hybrid DFT (HSE06) run on monoclinic PdAg2O2(110) slab [C2/m], 5.6 Å thick finished: calculated E_g^dir = 1.127 eV
hybrid DFT (HSE06) run on thortveitite-type Ca2As2O7 [C2/m], (110) surface, 5.5 Å film (remark: doubtful: the cells may differ in a second way, such as a distortion that only some of them made, so their differences needn't come from the stated change) finished: calculated E_g^dir = 5.530 eV
DFT (r2SCAN) run on orthorhombic ZnBeTe2(010) slab [Pna21], 8.2 Å thick finished: calculated E_g^dir = 2.914 eV
hybrid DFT (HSE06) run on trigonal TlMgO6I [P312] finished: calculated E_g^dir = 2.285 eV
DFT (r2SCAN) run on HgZnS2, (11-20) film, about 8 Å thick (on the ordered crystal's own axes) finished: calculated E_g^dir = 1.780 eV
GW (G₀W₀@PBEsol) run on orthorhombic Ca2CdAsBi [Cmc21] finished: calculated E_g^dir = 0.643 eV
sX-LDA run on Rb2KRhCl6 [P-3m1], (10-10) surface, 12.1 Å film finished: calculated E_g^dir = 3.760 eV
DFT (LDA) run on La2PbI2 [P-3m1], sheet, 2 layers finished: calculated E_g^dir = 0.366 eV